Computed values

FeCH3PO3·H2O (P21) by DFT-HSE06 → calculated lowest direct bandgap 4.12 eV
Pb2HgI4 (#166) by r2SCAN shifted to the HSE06 gap+SOC → refractive index extrapolated to infinite wavelength 2.62, optical dielectric constant 6.86, RI at 589 nm 3.04, optical birefringence (λ → ∞) 0.011, 589 nm birefringence 0.022, direct absorption onset at α = 1 μm⁻¹ 1.77 eV
MnGa (#139) by DFT-r2SCAN → imaginary part of the dielectric constant due to interband transitions at 3 eV 16, imaginary part of the dielectric constant due to interband transitions at 5 eV 8.5
SrIn2Ga2 (#139) by DFT-r2SCAN → reflectance dip wavelength 550 nm, R at the reflectance dip 54 %
RbFeCrTe3 (#11) by r2SCAN+rVV10 → plasma frequency 1.05 eV, RMS Fermi velocity 2.47 ×10⁵ m/s, product of resistivity and mean free path 123 ×10⁻¹⁶ Ω m², smallest principal plasma frequency 0.34 eV, Drude plasma energy (maximum over directions) 1.29 eV, ρλ product along the best axis 83.3 ×10⁻¹⁶ Ω m²
CaAgSb (#186) by r2SCAN+rVV10 → Bader partial charge averaged over Ca sites 1.41 e, Bader partial charge averaged over Ag sites -0.40 e, Bader partial charge averaged over Sb sites -1.01 e
Y3W2N6 (#139) by DFT-r2SCAN → ε_1 at 633 nm 3.2, imaginary dielectric function ε_2(633 nm) 3.4
NaBa5Pd2 (Immm) by DFT-r2SCAN → net spin moment 0.1 μ_B/atom
Mg2Cu6P5 (#139) by DFT-r2SCAN → reflectance at a wavelength of 450 nm 45 %, reflectance at a wavelength of 550 nm 40 %, reflectance at a wavelength of 633 nm 39 %, reflectance at a wavelength of 650 nm 39 %
CsCu(SO4)2 (P-1) by r2SCAN+SOC → valence-band spin-splitting energy 0.00 meV, spin-splitting parameter α of the valence band 0.00 eV Å, conduction-electron spin splitting 0.00 meV, k-linear conduction-band spin-splitting coefficient 0.00 eV Å
C9H6DyN3O7 (#2) by r2SCAN+rVV10 → single-crystal elastic constant C44 24.2 GPa, single-crystal elastic constant C55 9.3 GPa, single-crystal elastic constant C66 22.4 GPa, single-crystal elastic constant C14 -8.3 GPa, single-crystal elastic constant C15 1.2 GPa, single-crystal elastic constant C16 -16.1 GPa
Sn6P2Se3S (#12) by r2SCAN+rVV10 → centre of gravity of the occupied Se 4p states with respect to the Fermi energy -3.44 eV, number of electrons in occupied 3p states per S atom 4.6, centre of gravity of the occupied S 3p states with respect to the Fermi energy -3.77 eV